First-principles data

r2SCAN+rVV10 run on 4-layer stack of InSe in AbbA BccB CaaC AccA stacking, stacking written from the bottom layer up, anion sites capitalized (remark: not checked against measurements) finished: layer-projected weight of the conduction band minimum (CBM) on layer 1 from the bottom = 19 %, layer-projected weight of the conduction band minimum (CBM) on layer 2 from the bottom = 30 %, layer-projected weight of the conduction band minimum (CBM) on layer 3 from the bottom = 31 %, layer-projected weight of the conduction band minimum (CBM) on layer 4 from the bottom = 20 %
HSE06 on r2SCAN+rVV10 geometries run on 4 ML MoSe2 film with an AbA-CaC-AbA-BcB stacking pattern, stacking written from the bottom layer up, anion sites capitalized (remark: not checked against measurements) finished: layer-projected weight of the conduction band minimum (CBM) on layer 1 from the bottom = 16 %, layer-projected weight of the conduction band minimum (CBM) on layer 2 from the bottom = 45 %, layer-projected weight of the conduction band minimum (CBM) on layer 3 from the bottom = 31 %, layer-projected weight of the conduction band minimum (CBM) on layer 4 from the bottom = 8 %
rev-vdW-DF2 with spin-orbit coupling run on a 4-layer stack of WSe2 in AbA BcB CbC AcA stacking, sites lettered from the bottom, anions in capitals (remark: not checked against measurements) finished: layer-projected weight of the conduction band minimum (CBM) on layer 1 from the bottom = 20 %, layer-projected weight of the conduction band minimum (CBM) on layer 2 from the bottom = 30 %, layer-projected weight of the conduction band minimum (CBM) on layer 3 from the bottom = 30 %, layer-projected weight of the conduction band minimum (CBM) on layer 4 from the bottom = 20 %
HSE06 on r2SCAN+rVV10 geometries run on 4L MoS2 with the stacking sequence AbA-CaC-AcA-CaC, stacking written from the bottom layer up, anion sites capitalized (remark: not checked against measurements) finished: layer-projected weight of the conduction band minimum (CBM) on layer 1 from the bottom = 0.00 %, layer-projected weight of the conduction band minimum (CBM) on layer 2 from the bottom = 50 %, layer-projected weight of the conduction band minimum (CBM) on layer 3 from the bottom = 50 %, layer-projected weight of the conduction band minimum (CBM) on layer 4 from the bottom = 0.00 %
r2SCAN+rVV10 run on 4-layer stack of H-MoTe2 in AbA BcB CaC BcB stacking, stacking written from the bottom layer up, anion sites capitalized (remark: not checked against measurements) finished: layer-projected weight of the conduction band minimum (CBM) on layer 1 from the bottom = 28 %, layer-projected weight of the conduction band minimum (CBM) on layer 2 from the bottom = 40 %, layer-projected weight of the conduction band minimum (CBM) on layer 3 from the bottom = 22 %, layer-projected weight of the conduction band minimum (CBM) on layer 4 from the bottom = 10 %
HSE06 on r2SCAN+rVV10 geometries run on 4-layer stack of GaS in AbbA BccB AbbA BccB stacking, stacking written from the bottom layer up, anion sites capitalized (remark: not checked against measurements) finished: layer-projected weight of the conduction band minimum (CBM) on layer 1 from the bottom = 6 %, layer-projected weight of the conduction band minimum (CBM) on layer 2 from the bottom = 45 %, layer-projected weight of the conduction band minimum (CBM) on layer 3 from the bottom = 39 %, layer-projected weight of the conduction band minimum (CBM) on layer 4 from the bottom = 9 %
r2SCAN+rVV10 run on 4-layer stack of BN in Ab Bc Ca Ab stacking, stacking written from the bottom layer up, anion sites capitalized (remark: not checked against measurements) finished: layer-projected weight of the conduction band minimum (CBM) on layer 1 from the bottom = 5 %, layer-projected weight of the conduction band minimum (CBM) on layer 2 from the bottom = 22 %, layer-projected weight of the conduction band minimum (CBM) on layer 3 from the bottom = 42 %, layer-projected weight of the conduction band minimum (CBM) on layer 4 from the bottom = 31 %
HSE06 on r2SCAN+rVV10 geometries run on 4-layer stack of WSi2N4 in AbBcBbA BcCaCcB AbBcBbA BcCaCcB stacking, stacking written from the bottom layer up, anion sites capitalized (remark: not checked against measurements) finished: layer-projected weight of the conduction band minimum (CBM) on layer 1 from the bottom = 0.00 %, layer-projected weight of the conduction band minimum (CBM) on layer 2 from the bottom = 100 %, layer-projected weight of the conduction band minimum (CBM) on layer 3 from the bottom = 0.00 %, layer-projected weight of the conduction band minimum (CBM) on layer 4 from the bottom = 0.00 %
rev-vdW-DF2 with spin-orbit coupling run on AbA/BaB/AbA/BaB-stacked 4-layer WS2, stacking written from the bottom layer up, anion sites capitalized (remark: not checked against measurements) finished: layer-projected weight of the conduction band minimum (CBM) on layer 1 from the bottom = 14 %, layer-projected weight of the conduction band minimum (CBM) on layer 2 from the bottom = 36 %, layer-projected weight of the conduction band minimum (CBM) on layer 3 from the bottom = 36 %, layer-projected weight of the conduction band minimum (CBM) on layer 4 from the bottom = 14 %
r2SCAN+rVV10 run on a 4-layer stack of GaSe in AbbA BccB CaaC AbbA stacking, sites lettered from the bottom, anions in capitals (remark: not checked against measurements) finished: layer-projected weight of the conduction band minimum (CBM) on layer 1 from the bottom = 22 %, layer-projected weight of the conduction band minimum (CBM) on layer 2 from the bottom = 33 %, layer-projected weight of the conduction band minimum (CBM) on layer 3 from the bottom = 29 %, layer-projected weight of the conduction band minimum (CBM) on layer 4 from the bottom = 16 %